First-principles data

Ag7Sn in Fm-3m, +1.5% biaxial strain in the (111) plane, other dimensions held by r²SCAN => ⟨dNN⟩ 2.955 Å, shortest center-to-vertex distance in the Ag coordination polyhedron 2.955 Å, longest center-to-vertex distance in the Ag coordination polyhedron 2.985 Å
Cu3In in I4/mmm by HSE12 (remark: without LO-TO splitting) => highest phonon wavenumber at q = 0 (without LO–TO splitting) 200 1/cm
InAl5 in Pmmm by r²SCAN => crystallographic density Dx 3.905 g/cm^3, ⟨dNN⟩ 2.785 Å, a-axis lattice constant 2.960 Å, b 4.001 Å, c lattice constant 8.967 Å, mean distance between the indium site and the 12 closest atoms 3.035 Å
MnPd2PtO6 in Cmmm, -0.75% (001) biaxial strain by TASK => density of electronic states g(E) within roughly 0.2 eV on either side of the Fermi level 0.271 states/eV per atom, spin polarisation of the electronic states near the Fermi level 16.51 %, max. atomic spin moment ms 4.454 μ_B
hafnium germanate in Pmn2_1 by PBEsol => formation energy from the elements -2.41 eV atom⁻¹
CsKSb2O4 in C2 by PBEsol (remark: doubtful: it relaxed to a cell whose proportions differ from the given one's by over 8%) => static dielectric constant κ 9.4
ScZrN in P-6m2 by HSE06 => C33 238.7 GPa, C44 41.17 GPa, VRH Poisson's ratio 0.255, longitudinal sound velocity vl (polycrystalline) 6.614 km s⁻¹, S-wave velocity of the polycrystalline material 3.791 km s⁻¹, Debye temperature ΘD from the average sound velocity 499.7 K
Al5P3Sb2 in I-4m2 by HSEsol => computed minimum direct band gap 1.288 eV
HfTaMo2C4 in Cmmm by SevenNet-l3i5 (machine-learned potential) => formation energy from the elements -0.36 eV atom⁻¹
BaCaLaNbO6 in I-4 by r²SCAN+D3(BJ)-ATM => formation energy from the elements -3.27 eV atom⁻¹
MgZn3Se4 in R3m, using the CdZn3Se4 cell parameters by HSE06 => ⟨dNN⟩ 2.500 Å, mean distance between the magnesium site and the 4 closest atoms 2.565 Å
Ta3N in P-6m2 by rVV10 (remark: doubtful: it includes the strain energy of another functional's geometry) => formation energy from the elements -0.41 eV atom⁻¹
VPd in P4/mmm by HSE06 => formation energy from the elements -0.23 eV atom⁻¹
Ta2Ru2RhCo3 in C2/m by PBEsol => K0 284 GPa
Mg2AuAlTe4 in I-42m by r²SCAN => static dielectric constant κ 9.8
SrMgO2 in P4/nmm by HSE06 => computed Eg 4.79 eV